Formula, Space group, Method, Result, measured
intermetallic V₂WRh₅, Pbam, r2SCAN, mean Bader charge (V) 1.20 e; mean Bader charge (W) 0.59 e; mean Bader charge (Rh) -0.60 e, -
TiMo4, R-3m, r2SCAN, volume 16 Å³ per atom, -
matlockite-type SrClF, P4/nmm, r²SCAN shifted to the HSE06 gap, refractive index at 589 nm (across c) 1.69; refractive index at 589 nm (along c) 1.67, "refractive index 1.651 (tetragonal, at 589 nm, in the basal plane), refractive index 1.627 (tetragonal, at 589 nm, along c)"
rubidium potassium osmium fluoride RbKOsF₆, P312, r2SCAN, magnetic moment 0.2 μB per atom, -